Relaxed structures from a DFT study of Fe on Al's site at the Al core of the 30° Shockley partial in AlAs (F-43m)

They can include metastable forms and reference structures, such as a clean host or a free molecule. Learned potentials proposed many of the starting structures, and made any amorphous part.

The defect in the perfect supercell (Al287As288Fe, charge -1, net moment 4 μB), relaxed in r2SCAN:
576
Lattice="20.8685 -19.675 0 20.8685 19.675 0 0 0 16.0646" pbc="T T T"
As 20.867 -17.217 -0.001
Al 23.185 -16.397 -0.001
As 16.23 -13.937 0
As 23.186 -13.937 0
Al 18.549 -13.117 -0.001
Al 25.506 -13.116 -0.001
As 11.593 -10.656 0
As 18.549 -10.657 0
As 25.505 -10.658 0
Al 13.912 -9.837 0
Al 20.869 -9.838 -0.001
As 13.912 -7.377 -0.001
As 20.867 -7.379 0
As 27.813 -7.376 0.007
Al 9.274 -6.557 -0.001
Al 16.231 -6.558 -0.001
Al 23.188 -6.56 -0.001
As 9.274 -4.098 -0.001
As 16.231 -4.098 -0.001
As 23.189 -4.1 0
As 30.148 -4.104 0
Al 4.634 -3.279 -0.001
Al 11.593 -3.277 -0.001
Al 18.551 -3.28 -0.001
Al 25.512 -3.283 -0.002
As 4.636 -0.819 -0.001
As 11.593 -0.819 -0.001
As 18.551 -0.821 -0.001
As 25.508 -0.822 0
As 32.455 -0.811 0.006
As 39.416 -0.824 -0.001
Al 6.955 0.002 -0.001
Al 13.912 0.003 -0.001
Al 20.871 -0.001 -0.001
Al 27.83 -0.004 -0.002
As 6.956 2.46 -0.001
As 13.913 2.461 -0.001
As 20.87 2.458 -0.001
As 27.826 2.458 0
As 34.78 2.459 0
Al 9.275 3.284 -0.001
Al 16.232 3.282 -0.001
Al 23.189 3.278 -0.001
Al 30.144 3.279 0
Al 37.097 3.277 -0.001
As 9.277 5.741 -0.001
As 23.188 5.738 -0.001
As 30.143 5.74 0
Al 18.548 6.561 0
Al 25.506 6.558 0
Al 32.462 6.558 0
As 18.549 9.018 -0.001
As 25.506 9.018 -0.001
Al 20.864 9.838 0
Al 27.824 9.838 0
Al 13.923 9.862 0.009
As 20.869 12.297 -0.002
As 27.825 12.298 -0.001
Al 16.211 13.098 0.009
Al 23.184 13.116 -0.001
As 23.186 15.576 -0.001
Al 20.863 19.672 -0.001
Al 19.706 -16.398 2.007
As 19.708 -13.938 2.007
As 26.666 -13.935 2.007
Al 15.071 -13.117 2.008
Al 22.027 -13.118 2.008
As 15.071 -10.657 2.008
As 22.027 -10.658 2.008
As 28.988 -10.654 2.006
Al 10.434 -9.837 2.007
Al 17.39 -9.838 2.008
Al 24.347 -9.838 2.007
As 10.434 -7.377 2.007
As 17.39 -7.378 2.008
As 24.341 -7.379 2.011
As 31.307 -7.374 1.998
Al 12.753 -6.557 2.007
Al 19.709 -6.559 2.008
Al 26.662 -6.56 2.01
Al 33.641 -6.573 1.979
As 5.796 -4.098 2.007
As 12.753 -4.098 2.008
As 19.71 -4.1 2.007
As 26.667 -4.099 2.009
As 33.617 -4.106 1.997
Al 8.114 -3.278 2.008
Al 15.072 -3.278 2.007
Al 22.031 -3.281 2.007
Al 28.992 -3.286 2
Al 35.934 -3.291 1.999
As 1.158 -0.821 2.007
As 8.115 -0.819 2.008
As 15.072 -0.819 2.007
As 22.029 -0.821 2.007
As 28.984 -0.822 2.009
As 35.937 -0.826 2.006
Al 3.475 0 2.007
Al 10.434 0.003 2.008
Al 17.392 0 2.007
Al 24.35 -0.002 2.007
Al 31.302 0.003 2.01
Al 38.253 -0.006 2.006
As 3.478 2.46 2.007
As 10.434 2.461 2.007
As 17.392 2.458 2.007
As 24.348 2.458 2.007
As 31.3 2.464 2.011
As 38.257 2.456 2.007
Al 5.796 3.282 2.007
Al 12.753 3.284 2.007
Al 19.71 3.279 2.007
Al 26.668 3.277 2.007
Al 33.621 3.277 2.007
As 12.754 5.74 2.005
As 19.71 5.737 2.007
As 26.666 5.738 2.008
As 33.621 5.739 2.008
Al 8.118 6.564 2.006
Al 15.076 6.556 2.011
Al 22.028 6.558 2.007
Al 28.984 6.558 2.008
As 15.077 9.005 2.012
As 22.029 9.017 2.007
As 28.984 9.019 2.008
Al 10.442 9.846 1.999
Al 17.389 9.837 2.01
Al 24.345 9.837 2.007
As 17.403 12.295 2.011
As 24.348 12.297 2.007
Al 19.712 13.113 2.011
Al 26.664 13.117 2.007
As 19.707 15.574 2.006
Al 22.022 16.394 2.007
As 20.867 -17.217 4.016
Al 23.185 -16.396 4.016
As 16.23 -13.938 4.016
As 23.187 -13.937 4.016
Al 18.548 -13.118 4.015
Al 25.507 -13.115 4.015
As 11.593 -10.657 4.016
As 18.549 -10.658 4.016
As 25.508 -10.656 4.015
Al 13.912 -9.837 4.016
Al 20.869 -9.838 4.016
Al 27.83 -9.836 4.013
As 13.912 -7.378 4.016
As 20.866 -7.379 4.017
As 27.828 -7.377 4.016
Al 9.275 -6.557 4.015
Al 16.23 -6.558 4.016
Al 23.186 -6.559 4.018
Al 30.154 -6.563 4.008
As 9.275 -4.098 4.016
As 16.231 -4.099 4.016
As 23.188 -4.099 4.016
As 30.145 -4.101 4.014
As 37.097 -4.103 4.013
Al 4.635 -3.279 4.016
Al 11.593 -3.277 4.016
Al 18.551 -3.28 4.015
Al 25.51 -3.281 4.016
Al 32.469 -3.289 4.007
As 4.637 -0.819 4.016
As 11.594 -0.819 4.016
As 18.551 -0.822 4.015
As 25.506 -0.821 4.016
As 32.461 -0.825 4.015
As 39.416 -0.823 4.015
Al 6.955 0.002 4.016
Al 13.912 0.002 4.016
Al 20.87 -0.001 4.015
Al 27.828 -0.004 4.016
Al 34.779 -0.007 4.014
As 6.956 2.461 4.016
As 13.913 2.46 4.015
As 20.87 2.458 4.015
As 27.825 2.458 4.017
As 34.779 2.456 4.016
Al 9.276 3.283 4.015
Al 16.233 3.277 4.017
Al 23.189 3.278 4.015
Al 30.143 3.28 4.018
Al 37.097 3.275 4.015
As 9.277 5.741 4.015
As 16.235 5.732 4.018
As 23.188 5.737 4.015
As 30.142 5.741 4.017
Al 11.597 6.565 4.014
Al 18.551 6.557 4.017
Al 25.506 6.558 4.016
Al 32.462 6.558 4.016
As 11.596 9.021 4.013
As 18.553 9.015 4.017
As 25.507 9.017 4.015
Al 13.918 9.839 4.013
Al 20.869 9.836 4.017
Al 27.824 9.839 4.016
As 13.911 12.297 4.014
As 20.875 12.295 4.019
As 27.826 12.298 4.015
Al 16.23 13.11 4.013
Al 23.189 13.116 4.017
As 23.186 15.576 4.015
Al 18.544 16.39 4.014
Al 20.864 19.672 4.015
Al 19.707 -16.398 6.024
As 19.708 -13.937 6.024
As 26.666 -13.935 6.024
Al 15.07 -13.118 6.024
Al 22.028 -13.117 6.024
As 15.07 -10.658 6.024
As 22.029 -10.657 6.024
As 28.987 -10.655 6.024
Al 10.434 -9.837 6.024
Al 17.389 -9.838 6.024
Al 24.349 -9.837 6.024
As 10.434 -7.377 6.024
As 17.388 -7.378 6.024
As 24.348 -7.378 6.024
As 31.304 -7.377 6.025
Al 12.752 -6.557 6.024
Al 19.707 -6.559 6.024
Al 26.672 -6.56 6.024
Al 33.628 -6.564 6.024
As 5.797 -4.098 6.024
As 12.753 -4.098 6.024
As 19.709 -4.1 6.024
As 26.668 -4.1 6.024
As 33.62 -4.102 6.024
Al 8.114 -3.277 6.024
Al 15.072 -3.278 6.024
Al 22.029 -3.28 6.024
Al 28.992 -3.285 6.025
Al 35.939 -3.288 6.024
As 1.158 -0.821 6.024
As 8.115 -0.818 6.024
As 15.072 -0.82 6.024
As 22.028 -0.82 6.024
As 28.985 -0.823 6.024
As 35.938 -0.824 6.024
Al 3.475 0 6.024
Al 10.434 0.003 6.024
Al 17.392 -0.003 6.024
Al 24.348 -0.001 6.024
Al 31.306 -0.007 6.024
Al 38.255 -0.005 6.024
As 3.477 2.459 6.024
As 10.435 2.461 6.024
As 17.393 2.454 6.024
As 24.347 2.459 6.024
As 31.302 2.457 6.024
As 38.257 2.457 6.024
Al 5.796 3.281 6.024
Al 12.754 3.283 6.024
Al 19.711 3.277 6.024
Al 26.666 3.278 6.024
Al 33.621 3.275 6.024
As 12.754 5.74 6.024
As 19.712 5.735 6.024
As 26.665 5.738 6.024
As 33.62 5.737 6.024
Al 8.118 6.562 6.024
Al 15.074 6.56 6.024
Al 22.029 6.557 6.024
Al 28.983 6.56 6.024
As 15.073 9.017 6.024
As 22.031 9.016 6.024
As 28.983 9.02 6.024
Al 10.441 9.84 6.024
Al 17.391 9.836 6.024
Al 24.348 9.837 6.024
As 17.391 12.295 6.024
As 24.352 12.297 6.024
Al 19.708 13.113 6.024
Al 26.667 13.118 6.024
As 19.707 15.574 6.024
Al 22.024 16.394 6.024
As 20.867 -17.217 8.032
Al 23.185 -16.396 8.032
As 16.23 -13.938 8.032
As 23.187 -13.937 8.032
Al 18.548 -13.118 8.031
Al 25.507 -13.115 8.032
As 11.593 -10.657 8.032
As 18.549 -10.658 8.031
As 25.508 -10.656 8.032
Al 13.911 -9.837 8.032
Al 20.869 -9.838 8.031
Al 27.83 -9.836 8.034
As 13.911 -7.378 8.032
As 20.866 -7.379 8.031
As 27.828 -7.377 8.033
Al 9.275 -6.557 8.032
Al 16.23 -6.558 8.032
Al 23.186 -6.559 8.03
Al 30.155 -6.564 8.043
As 9.275 -4.098 8.032
As 16.231 -4.099 8.032
As 23.188 -4.099 8.031
As 30.146 -4.102 8.034
As 37.097 -4.103 8.035
Al 4.635 -3.279 8.032
Al 11.593 -3.277 8.032
Al 18.551 -3.28 8.032
Al 25.51 -3.281 8.032
Al 32.47 -3.289 8.043
As 4.637 -0.819 8.032
As 11.594 -0.819 8.032
As 18.551 -0.822 8.033
As 25.506 -0.821 8.031
As 32.461 -0.825 8.033
As 39.416 -0.823 8.033
Al 6.955 0.002 8.032
Al 13.912 0.003 8.032
Al 20.87 -0.001 8.033
Al 27.828 -0.004 8.033
Al 34.78 -0.007 8.035
As 6.956 2.461 8.032
As 13.913 2.46 8.032
As 20.87 2.458 8.033
As 27.825 2.458 8.032
As 34.78 2.456 8.032
Al 9.276 3.284 8.032
Al 16.233 3.277 8.031
Al 23.189 3.278 8.033
Al 30.143 3.28 8.03
Al 37.097 3.276 8.032
As 9.277 5.741 8.033
As 16.235 5.732 8.029
As 23.189 5.737 8.033
As 30.142 5.74 8.031
Al 11.597 6.565 8.034
Al 18.551 6.557 8.031
Al 25.506 6.558 8.033
Al 32.462 6.558 8.031
As 11.596 9.021 8.036
As 18.553 9.015 8.031
As 25.507 9.018 8.033
Al 13.918 9.84 8.036
Al 20.869 9.836 8.031
Al 27.824 9.839 8.033
As 13.911 12.297 8.034
As 20.875 12.296 8.03
As 27.826 12.298 8.033
Al 16.23 13.109 8.035
Al 23.189 13.116 8.031
As 23.186 15.576 8.032
Al 18.544 16.39 8.034
Al 20.864 19.672 8.032
Al 19.706 -16.398 10.04
As 19.708 -13.938 10.04
As 26.666 -13.935 10.04
Al 15.071 -13.117 10.04
Al 22.027 -13.117 10.04
As 15.071 -10.657 10.04
As 22.027 -10.658 10.039
As 28.987 -10.654 10.042
Al 10.434 -9.837 10.04
Al 17.39 -9.838 10.04
Al 24.348 -9.838 10.04
As 10.434 -7.377 10.04
As 17.389 -7.378 10.04
As 24.341 -7.379 10.037
Al 12.752 -6.557 10.04
Al 19.709 -6.559 10.04
Al 26.663 -6.56 10.039
As 5.796 -4.098 10.04
As 12.753 -4.098 10.04
As 19.71 -4.1 10.04
As 26.667 -4.099 10.039
Al 8.114 -3.278 10.04
Al 15.072 -3.278 10.04
Al 22.03 -3.281 10.04
Al 28.993 -3.286 10.049
Al 35.934 -3.291 10.049
As 1.158 -0.821 10.04
As 8.115 -0.819 10.04
As 15.072 -0.819 10.04
As 22.029 -0.821 10.04
As 28.984 -0.822 10.039
As 35.937 -0.825 10.043
Al 3.475 0 10.04
Al 10.434 0.003 10.04
Al 17.392 0 10.04
Al 24.35 -0.002 10.041
Al 31.303 0.002 10.039
Al 38.253 -0.006 10.042
As 3.478 2.46 10.04
As 10.434 2.461 10.04
As 17.392 2.458 10.041
As 24.348 2.458 10.04
As 31.301 2.464 10.037
As 38.257 2.457 10.04
Al 5.796 3.282 10.04
Al 12.753 3.285 10.041
Al 19.71 3.279 10.04
Al 26.667 3.277 10.04
Al 33.621 3.277 10.04
As 12.754 5.741 10.042
As 19.71 5.737 10.041
As 26.666 5.738 10.04
As 33.621 5.739 10.04
Al 8.118 6.564 10.042
Al 15.076 6.556 10.037
Al 22.028 6.558 10.04
Al 28.984 6.559 10.04
As 15.077 9.006 10.037
As 22.029 9.017 10.041
As 28.984 9.019 10.04
Al 17.389 9.838 10.038
Al 24.345 9.838 10.04
As 17.402 12.295 10.037
As 24.348 12.297 10.04
Al 19.711 13.113 10.037
Al 26.664 13.118 10.04
As 19.707 15.574 10.042
Al 22.022 16.394 10.041
As 31.308 -7.374 10.052
Al 33.643 -6.574 10.071
As 33.618 -4.107 10.051
Al 10.442 9.846 10.05
As 20.867 -17.217 12.048
Al 23.185 -16.397 12.048
As 16.23 -13.936 12.048
As 23.186 -13.937 12.048
Al 18.549 -13.117 12.048
Al 25.506 -13.115 12.048
As 11.593 -10.656 12.048
As 18.549 -10.657 12.048
As 25.506 -10.658 12.048
Al 13.912 -9.837 12.048
Al 20.869 -9.838 12.048
As 13.912 -7.377 12.048
As 20.867 -7.379 12.048
As 27.815 -7.376 12.042
Al 9.274 -6.557 12.048
Al 16.231 -6.558 12.048
Al 23.188 -6.56 12.048
As 9.274 -4.098 12.048
As 16.231 -4.098 12.048
As 23.189 -4.1 12.048
As 30.149 -4.105 12.048
Al 4.634 -3.279 12.048
Al 11.593 -3.277 12.048
Al 18.551 -3.28 12.048
Al 25.511 -3.283 12.049
As 4.636 -0.819 12.048
As 11.593 -0.818 12.048
As 18.551 -0.821 12.048
As 25.508 -0.822 12.048
As 32.456 -0.812 12.042
As 39.416 -0.824 12.049
Al 6.955 0.002 12.048
Al 13.912 0.003 12.048
Al 20.871 -0.001 12.048
Al 27.83 -0.004 12.049
As 6.956 2.46 12.048
As 13.913 2.461 12.048
As 20.87 2.458 12.048
As 27.826 2.458 12.048
As 34.78 2.459 12.048
Al 9.275 3.285 12.048
Al 16.232 3.281 12.049
Al 23.189 3.278 12.048
Al 30.144 3.279 12.048
Al 37.097 3.277 12.048
As 9.277 5.741 12.049
As 16.232 5.737 12.049
As 23.188 5.738 12.048
As 30.143 5.74 12.048
Al 18.548 6.561 12.048
Al 25.506 6.558 12.048
Al 32.462 6.558 12.048
As 18.548 9.018 12.049
As 25.506 9.018 12.048
Al 20.864 9.838 12.048
Al 27.824 9.838 12.048
Al 13.922 9.865 12.038
As 20.869 12.297 12.049
As 27.825 12.298 12.048
Al 16.208 13.097 12.038
Al 23.184 13.116 12.048
As 23.186 15.576 12.048
Al 20.863 19.672 12.048
Al 27.827 -9.833 12.052
Al 30.146 -6.573 12.076
As 37.092 -4.109 12.055
Al 32.475 -3.278 12.075
Al 34.776 -0.005 12.052
Al 11.595 6.575 12.05
As 11.6 9.027 12.056
As 13.914 12.295 12.067
Al 18.534 16.388 12.05
Al 19.707 -16.397 14.056
As 19.709 -13.936 14.056
As 26.664 -13.938 14.056
Al 15.071 -13.117 14.056
Al 22.027 -13.117 14.056
As 15.071 -10.657 14.056
As 22.027 -10.658 14.056
As 28.986 -10.659 14.056
Al 10.434 -9.837 14.056
Al 17.39 -9.837 14.056
Al 24.347 -9.838 14.056
Al 31.301 -9.799 14.057
As 10.434 -7.377 14.056
As 17.39 -7.378 14.056
As 24.344 -7.379 14.056
As 31.307 -7.364 14.059
Al 12.753 -6.557 14.056
Al 19.709 -6.559 14.056
Al 26.667 -6.562 14.056
Fe 33.621 -6.56 14.063
As 5.796 -4.098 14.056
As 12.753 -4.098 14.056
As 19.71 -4.1 14.056
As 26.669 -4.101 14.056
As 33.609 -4.11 14.057
Al 8.114 -3.277 14.056
Al 15.072 -3.278 14.056
Al 22.031 -3.281 14.056
Al 28.996 -3.288 14.056
Al 35.903 -3.292 14.056
As 1.157 -0.822 14.056
As 8.115 -0.819 14.056
As 15.072 -0.819 14.056
As 22.03 -0.821 14.056
As 28.986 -0.823 14.056
As 35.941 -0.823 14.056
Al 3.474 -0.001 14.056
Al 10.434 0.004 14.056
Al 17.392 0 14.056
Al 24.351 -0.003 14.056
Al 31.306 -0.001 14.056
Al 38.253 -0.003 14.056
As 3.476 2.458 14.056
As 10.435 2.461 14.056
As 17.392 2.458 14.056
As 24.348 2.458 14.056
As 31.302 2.462 14.056
As 38.259 2.459 14.056
Al 5.795 3.28 14.056
Al 12.753 3.287 14.056
Al 19.71 3.28 14.056
Al 26.668 3.277 14.056
Al 33.621 3.278 14.056
As 12.754 5.742 14.056
As 19.709 5.738 14.056
As 26.666 5.738 14.056
As 33.621 5.739 14.056
Al 8.114 6.563 14.056
Al 15.072 6.57 14.056
Al 22.027 6.559 14.056
Al 28.984 6.559 14.056
As 15.067 9.021 14.055
As 22.027 9.018 14.056
As 28.984 9.019 14.056
Al 17.381 9.843 14.056
Al 24.344 9.837 14.056
As 17.385 12.299 14.055
As 24.347 12.297 14.056
Al 19.697 13.112 14.056
Al 26.664 13.117 14.056
As 19.705 15.573 14.056
Al 22.02 16.393 14.056
Al 30.144 -6.572 16.04
Al 32.474 -3.277 16.038
Al 27.827 -9.833 16.061
As 37.092 -4.109 16.058
Al 34.776 -0.005 16.061
As 16.231 5.737 16.063
Al 11.595 6.575 16.062
As 11.6 9.027 16.058
As 13.918 12.292 16.051
Al 18.535 16.388 16.062
